First-principles data

* Ba2Ca4AlPb (P-1): hybrid DFT (HSE06) density of states within about 0.4 eV of the Fermi level 0.589 states/eV per atom
* NbWCo6 (P-6m2): hybrid DFT (HSE06) density of states within about 0.4 eV of the Fermi level 0.521 states/eV per atom
* Cu3AsS4 (I-42m), Ga substituting for As, 1 in 5: HSE12s density of states within about 0.4 eV of the Fermi level 0.325 states/eV per atom
* Ni7GaAs2 (I4/mmm), P(As) center, substituted fraction x = 1/10: DFT (LDA) density of states within about 0.4 eV of the Fermi level 0.592 states/eV per atom
* Sc3PdAl3Si2 (P31m): AM05 density of states within about 0.4 eV of the Fermi level 0.433 states/eV per atom
* Sc2AgGa (Fm-3m), Pb(Ga) center, substituted fraction x = 1/8: DFT (r2SCAN) density of states within about 0.4 eV of the Fermi level 0.717 states/eV per atom
* SrRh2Sn2 (Cmme), Sb(Sn) center (5-fold site), substituted fraction x = 1/12: r2SCAN+SOC density of states within about 0.4 eV of the Fermi level 0.575 states/eV per atom
* V6Al2C (Immm), neutral v(Al) center, periodic cell with 36 atoms: HISS density of states within about 0.4 eV of the Fermi level 0.351 states/eV per atom
* Sc3Fe8Ga (Cm): DFT (r2SCAN) density of states within about 0.4 eV of the Fermi level 0.710 states/eV per atom, spin polarisation near the Fermi level -36.87 %, largest spin moment on one atom 2.539 μB
* Ba3FeTa2O9 (P-3m1): BEEF-vdW density of states within about 0.4 eV of the Fermi level 0.203 states/eV per atom, spin polarisation near the Fermi level -100 %, largest spin moment on one atom 3.632 μB
* MoIr5Al4 (P4/mmm), neutral Al(Mo) center, periodic cell with 40 atoms: OFR2 density of states within about 0.4 eV of the Fermi level 0.294 states/eV per atom
* Pd3Cd (P6_3/mmc): DFT (PBEsol) density of states within about 0.4 eV of the Fermi level 0.868 states/eV per atom, shear modulus (Hill average) 43.22 GPa, Young's modulus (Hill average) 119.3 GPa, elastic constant C11 227.6 GPa, elastic constant C12 152.5 GPa, elastic constant C13 116.3 GPa
* LiY (Cmmm): hybrid DFT (HSE06) density of states within about 0.4 eV of the Fermi level 0.920 states/eV per atom
* Ca2MgRh4As3 (P-4m2), Si(As) center (4-fold site), substituted fraction x = 1/12: HSEsol density of states within about 0.4 eV of the Fermi level 0.297 states/eV per atom
* PtAu(10-10) slab (P6_3/mmc), 9.7 Å thick layer: DFT (r2SCAN) (remark: doubtful) density of states within about 0.4 eV of the Fermi level 0.663 states/eV per atom
* YRhAu2 (I-4m2), neutral Y(Au) center (site 2 of 2), periodic cell with 32 atoms: DFT (r2SCAN) density of states within about 0.4 eV of the Fermi level 0.389 states/eV per atom
* La2Ni4GeP3 (P-4m2), Si(Ge) center, substituted fraction x = 1/4: DFT (LDA) density of states within about 0.4 eV of the Fermi level 0.535 states/eV per atom
* W5Cr3N8 (P3m1), C(N) center (site 1 of 8), x_C = 12.5%: DFT (PBEsol) density of states within about 0.4 eV of the Fermi level 0.548 states/eV per atom, spin polarisation near the Fermi level 21.09 %, net spin moment of the cell 4.907 μB, largest spin moment on one atom 1.492 μB
* V3NiO8 (C2), neutral Ni(V) center (site 1 of 2), periodic cell with 24 atoms: DFT (PBEsol) density of states within about 0.4 eV of the Fermi level 0.334 states/eV per atom, spin polarisation near the Fermi level -98.36 %, net spin moment of the cell 7 μB, largest spin moment on one atom 1.635 μB
* Zr2Ti2Cr3N7 (R3m): DFT (LDA) density of states within about 0.4 eV of the Fermi level 0.537 states/eV per atom, spin polarisation near the Fermi level 21.14 %, largest spin moment on one atom 1.898 μB
* MoCr4Ir (F-43m), Au(Ir) center, substituted fraction x = 1/4: DFT (r2SCAN) density of states within about 0.4 eV of the Fermi level 0.879 states/eV per atom
* CrTi3C2N2 (P4mm), neutral V(N) center (next to 4 Cr and 2 Ti), periodic cell with 32 atoms: hybrid DFT (HSE06) density of states within about 0.4 eV of the Fermi level 0.146 states/eV per atom, net spin moment of the cell 0.000 μB, largest spin moment on one atom 2.699 μB
* Pt2AuZn7 (P3m1), Co(Pt) center (8-fold site), substituted fraction x = 1/6: r2SCAN+rVV10 density of states within about 0.4 eV of the Fermi level 0.342 states/eV per atom
* SrPdAs (P6_3/mmc), Cd(Pd) center, substituted fraction x = 1/8: HSE12s density of states within about 0.4 eV of the Fermi level 0.248 states/eV per atom